Calculated properties

compound  symmetry  method  calculated Eg [eV]
AlZn3Ba2Ge4  P-4m2, tetragonal  r²SCAN  0.0
Al2Au2CaBa  P-3m1, trigonal  r²SCAN  0.0
V2La5O12  C2, monoclinic  HSE06  2.9
Li2GeBr4  Fdd2, orthorhombic  HSE06  3.2